With AM05, we obtain for trigonal titanium cobalt nickel silicide TiCoNiSi6 (P3m1) (-1% uniaxial deformation along [1-100]) an energy difference ΔE with respect to the unstrained lattice of 0.546 meV atom⁻¹ and a uniaxial stress (+ tensile, − compressive) of -1.465 GPa.
With PET-OMat-S (machine-learned potential), we obtain for hexagonal close-packed Ru (biaxial ε_∥ = -0.8%, (10-10) plane) an energy difference ΔE with respect to the unstrained lattice of 3.356 meV atom⁻¹ and an avg. in-plane stress (+ = tension) of -5.060 GPa.